First-principles data

One CH4 molecule in hydrogenated amorphous silicon carbonitride (SiCN:H) with 39% H (modelled as Si36N22C28H54) (at one cell's lowest site, centred 2.33 Å from the nearest atom of the undisturbed glass, closest contact H to H 2.15 Å, at rest) was studied in r2SCAN+rVV10 (remark: the glass is a bond-switching model), where its Bader charge of the molecule equals -0.02 e, its longest bond length in the molecule equals 1.092 Å, its largest displacement of an atom of the glass equals 0.17 Å and its strain energy of the glass equals 0.02 eV.
One Cl2 molecule in borophosphosilicate glass with a 3:2:14 molar ratio of boron to phosphorus to silicon (model composition Si28B6P4O75) (at one cell's lowest site, centred 2.87 Å from the nearest atom of the undisturbed glass, closest contact Cl to O 2.40 Å, at rest) was studied in r2SCAN+rVV10 (remark: the glass is a bond-switching model), where its Bader charge of the molecule equals -0.07 e, its bond length in the molecule equals 2.012 Å, its largest displacement of an atom of the glass equals 0.33 Å and its strain energy of the glass equals 0.19 eV.
Within r2SCAN+rVV10, one CO molecule in organosilicate glass (SiCOH) with CH2 as a quarter of its bridges (modelled as Si32C16O48H32) (at one cell's lowest site, centred 2.8 Å from the nearest atom of the undisturbed glass, closest contact O to H 2.82 Å, at rest) (remark: the glass is a bond-switching model) is found to have a Bader charge of the molecule of -0.01 e, a bond length in the molecule of 1.137 Å, a largest displacement of an atom of the glass of 0.11 Å and a strain energy of the glass of 0.00 eV.
Within r2SCAN+rVV10, one H2O molecule in a-Ga2O3 (at one cell's lowest site, centred 2.24 Å from the nearest atom of the undisturbed glass, closest contact H to O 1.68 Å, at rest) (remark: a learned potential made the glass; for the intact gas, which may also react with the glass) is found to have a Bader charge of the molecule of -0.03 e, a longest bond length in the molecule of 0.986 Å, a largest displacement of an atom of the glass of 0.43 Å and a strain energy of the glass of 0.57 eV.
One HCl molecule in OSG network (SiCOH) of composition Si27C18O45H54 with 1.5 silicon atoms per CH3 group (at one cell's bottleneck, centred 1.39 Å from the nearest atom of the undisturbed glass, closest contact H to O 1.99 Å, at the transition state) was studied in r2SCAN+rVV10 (remark: the glass is a bond-switching model), where its Bader charge of the molecule equals -0.01 e, its bond length in the molecule equals 1.300 Å, its largest displacement of an atom of the glass equals 2.07 Å, its strain energy of the glass equals 0.69 eV and its strain energy that stays once the gas is removed equals 0.15 eV.
Within r2SCAN+rVV10, one CO2 molecule in a-SiO2 (at one cell's lowest site, centred 2.98 Å from the nearest atom of the undisturbed glass, closest contact O to O 2.85 Å, at rest) (remark: a learned potential made the glass) is found to have a Bader charge of the molecule of -0.02 e, a longest bond length in the molecule of 1.170 Å, a largest displacement of an atom of the glass of 0.15 Å and a strain energy of the glass of 0.04 eV.
Within r2SCAN+rVV10, one H2 molecule in hydrogenated amorphous silicon carbonitride (SiCN:H) with 21% H (modelled as Si46N32C26H28) (at one cell's bottleneck, in a ring of 8 Si, 4 C and 4 N atoms, centred 1.62 Å from the nearest atom of the undisturbed glass, closest contact H to H 1.57 Å, at the transition state) (remark: the glass is a bond-switching model; for the intact gas, which may also react with the glass) is found to have a Bader charge of the molecule of -0.04 e, a bond length in the molecule of 0.751 Å, a largest displacement of an atom of the glass of 0.29 Å and a strain energy of the glass of 0.17 eV.
One triplet O2 molecule in amorphous SiOC (9 at.% C, no H, modeled as Si42C10O64) (at one cell's bottleneck, in a ring of 10 Si, 1 C and 9 O atoms, centred 2.35 Å from the nearest atom of the undisturbed glass, closest contact O to O 2.49 Å, at the transition state) was studied in r2SCAN+rVV10 (remark: the glass is a bond-switching model; the search can miss sites where the gas takes an electron or reacts), where its Bader charge of the molecule equals -0.02 e, its share of the free molecule's spin that stays on it equals 0.99, its bond length in the molecule equals 1.226 Å, its largest displacement of an atom of the glass equals 0.17 Å and its strain energy of the glass equals 0.11 eV.
Within r2SCAN+rVV10, one H2O molecule in hydrogenated amorphous Si network (H12Si108) in which 10% of the atoms are H (at one cell's bottleneck, in a ring of 10 Si atoms, centred 1.96 Å from the nearest atom of the undisturbed glass, closest contact O to Si 1.94 Å, at the transition state) (remark: a learned potential made the glass; bonds of the glass change; for the intact gas, which may also react with the glass; the gas is partly an ion, which semilocal DFT favours; a lower path may be missing) is found to have a Bader charge of the molecule of -0.31 e, a longest bond length in the molecule of 1.020 Å, a largest displacement of an atom of the glass of 0.63 Å and a strain energy of the glass of 1.31 eV.
Within r2SCAN+rVV10, one H2O molecule in a-Zr2Al2O7 (at one cell's lowest site, centred 1.09 Å from the nearest atom of the undisturbed glass, closest contact H to O 1.35 Å, at rest) (remark: a learned potential made the glass; bonds of the glass change; for the intact gas, which may also react with the glass) is found to have a Bader charge of the molecule of -0.01 e, a longest bond length in the molecule of 1.044 Å, a largest displacement of an atom of the glass of 1.76 Å, a strain energy of the glass of 1.83 eV and a strain energy that stays once the gas is removed of 1.04 eV.
Within r2SCAN+rVV10, one CH4 molecule in OH-containing amorphous SiO2 (OH/Si molar ratio 1/6, cell composition Si36O75H6) (at one cell's bottleneck, in a ring of 10 Si and 10 O atoms, centred 0.72 Å from the nearest atom of the undisturbed glass, closest contact H to H 1.77 Å, at the transition state) (remark: the glass is a bond-switching model) is found to have a Bader charge of the molecule of 0.00 e, a longest bond length in the molecule of 1.088 Å, a largest displacement of an atom of the glass of 1.77 Å and a strain energy of the glass of 1.54 eV.
Within r2SCAN+rVV10, one HF molecule in a-SiC:H (42 at.% H, Si40C44H60) (at one cell's bottleneck, in a ring of 12 Si and 12 C atoms, centred 1.52 Å from the nearest atom of the undisturbed glass, closest contact H to H 1.15 Å, at the transition state) (remark: the glass is a bond-switching model) is found to have a Bader charge of the molecule of -0.12 e, a bond length in the molecule of 0.977 Å, a largest displacement of an atom of the glass of 0.62 Å and a strain energy of the glass of 0.59 eV.